Computed values

LDA predicts that MgHfSiO5 [C2/c] has a calculated VBM–CBM gap of 4.2 eV. TPSSh predicts that KCdGaTe3 [P1] has a calculated VBM–CBM gap of 1.0 eV. HSE06 predicts that NaCrTiS4 [Cm] (at 10 GPa) has a calculated VBM–CBM gap of 0.9 eV. r2SCAN predicts that Nb3MoC2N2 [Pmm2] has a calculated VBM–CBM gap of 0.0 eV. PBEsol gives HT-TiPtGe [Pnma] a calculated VBM–CBM gap of 0.0 eV. r2SCAN gives Nb8Mn [I4/mmm] a calculated VBM–CBM gap of 0.0 eV. HSE06 gives TiNi4Au [F-43m] a calculated VBM–CBM gap of 0.0 eV. LDA gives RbNaTiO3 [Cmcm] a calculated VBM–CBM gap of 3.6 eV. evGW0@r²SCAN predicts that MgIn2ZnF6 [Fm-3m] has a calculated VBM–CBM gap of 5.0 eV. HSE06 gives SnTaNbO6 [Cm] (-1% isotropic strain within the (001) plane) a calculated VBM–CBM gap of 3.4 eV. HSE12 gives TiPdIn [P6_3/mmc] a calculated VBM–CBM gap of 0.0 eV. HSE06 gives FrCs2I2Br [Cm] a calculated VBM–CBM gap of 4.7 eV. HSE06 gives SnGe7Pb4 [P3m1] a calculated VBM–CBM gap of 0.0 eV. r2SCAN predicts that AuBiOTe [Cmme] has a calculated VBM–CBM gap of 0.3 eV. HISS+SOC predicts that ZnCd3As4O14 [C2] has a calculated VBM–CBM gap of 5.1 eV. HSE06 predicts that cubic Na3Sb [Fm-3m] has a calculated VBM–CBM gap of 1.1 eV. Experiment gives Na3Sb (hexagonal, P63/mmc) a band gap of 1.1 eV (n-type photocathode).